Within revPBE, GeSiCSn (P3m1) (remark: doubtful: it includes the strain energy of another functional's geometry) is found to have an energy of formation of 0.52 eV/atom.
Within DFT (LDA), Cd4Sb2Se (P-6m2) is found to have an energy of formation of 0.01 eV/atom.
Nb3V2CN4 (R-3m) was studied in DFT (LDA), where its energy of formation equals -1.22 eV/atom.
Within PET-OMat-S (machine-learned potential), Nb2MnCo3 (P63/mmc) is found to have an energy of formation of -0.19 eV/atom.
Within DFT (PBEsol), SnGeTe2 (Cm) is found to have an energy of formation of -0.19 eV/atom.
Within DFT (r2SCAN), CoCu (C2/m) (remark: doubtful: it includes the strain energy of another functional's geometry) is found to have an energy of formation of 0.12 eV/atom.
Within SevenNet-0 (machine-learned potential), AsIn3O6 (R3) is found to have an energy of formation of -1.38 eV/atom.
Hf3Si2 (P63/mmc) was studied in PET-OMAD-S (machine-learned potential), where its energy of formation equals -0.17 eV/atom.
Au2CuIn (P4/mmm) was studied in DFT (LDA) (remark: doubtful: it includes the strain energy of another functional's geometry), where its energy of formation equals -0.07 eV/atom.
B2NAs (P-6m2) was studied in rev-vdW-DF2, where its energy of formation equals 0.69 eV/atom.
PbSnSb2 (R3m) was studied in MACE-MPA-0 (machine-learned potential), where its energy of formation equals 0.11 eV/atom.
Within DFT (PBEsol), CuAu-ordered AISe is found to have an energy of formation of -0.36 eV/atom. Experiment gives AgInSe2 (I-42d) a formation enthalpy of -241.8 kJ/mol.
ScBN2 (R-3m) was studied in SevenNet-0 (machine-learned potential), where its energy of formation equals -0.35 eV/atom.
Within PET-OMAD-S (machine-learned potential), Zn2PbTe3 (P3m1) (remark: doubtful: it includes the strain energy of another functional's geometry) is found to have an energy of formation of -0.27 eV/atom.
Sc2TaNbO8 (C2) was studied in SevenNet-l3i5 (machine-learned potential), where its energy of formation equals -3.05 eV/atom.
BaSrRuTiO6 (P4/nmm) was studied in DFT (LDA) (remark: doubtful: it includes the strain energy of another functional's geometry), where its energy of formation equals -2.86 eV/atom.